Ba3WN4 (Pbca) | r2SCAN meta-GGA | phonon mean free path at 50% cumulative lattice thermal conductivity at room temperature (BTE, r2SCAN) 34.4 nm | four-phonon (4ph) share of scattering among the phonons responsible for heat transport at room temperature from the Peierls–Boltzmann equation in r2SCAN 7.8 %
MgSe4Zn3(1 0 0) surface (P-43m) | r2SCAN+rVV10 | γ_surf 0.68 J/m^2
Al2GeSe (I-42d) | r2SCAN meta-GGA | ΔH_f -0.44 eV per atom
cubic dititanium carbide | r2SCAN meta-GGA | D_calc 4.46 g/cm³ | E_hull (compound itself excluded from the hull) 5 meV/atom | cohesive energy (E_coh) 6.40 eV per atom | D(E_F) 0.38 per eV per atom
BiFO6Ta2(0 1 1) surface (Imma) | r2SCAN meta-GGA | γ_surf 0.68 J/m^2
GePo2Y3 (P-3m1) | r2SCAN meta-GGA | net spin moment 0.00 μ_B/atom
AsO2Zr2 (I4/mmm) | r2SCAN meta-GGA | highest magnetic moment on any atom 0.15 μB | spontaneous magnetization 0.00 T | min(E_non-FM) − E_FM -16 meV per magnetic atom
Sc2MoO6 (P42/mnm) | HSE06, with r2SCAN's spin-orbit correction | calculated bandgap of the photodiode absorber 3.06 eV
Cd3STe2 (Imm2), carriers: holes | a thermal average over PBEsol's bands (fitted to HSE06's, with spin-orbit coupling) | conductivity effective mass of holes from the HSE06 band structure 0.412 m_0
Sr5Bi3 (P63/mcm) | r2SCAN+rVV10 | net spin moment 0.12 μ_B/atom
stibioclaudetite (SbAsO3) (P21/c) | r2SCAN with independent particles and HSE06's gap, at 589 nm | birefringence at 589 nm (if below the direct band gap) 0.088 | n at 589 nm (for ħω < direct E_g) 2.14
GaIr2SiSr(1 0 3) surface (P4/nmm) | r2SCAN meta-GGA | γ_surf 1.35 J/m^2
AsBaPd3 (Imma) | linear response in r2SCAN | electron-phonon coupling strength 0.28
Ge6La2Zn3 (Cmcm), element: Zn | r2SCAN, initial state alone | mean initial-state Zn 2p3/2 core-level binding energy 1021.87 eV | range of initial-state Zn 2p3/2 binding energies across sites 0.02 eV
Tl3Sn2Bi4 (Cccm) | r2SCAN+rVV10 | volume 30.2 Å³ per atom
CaPdIn (P-62m) | r2SCAN meta-GGA | D_calc 6.42 g/cm³ | E_hull (compound itself excluded from the hull) 23 meV/atom | cohesive energy (E_coh) 3.61 eV per atom | D(E_F) 0.59 per eV per atom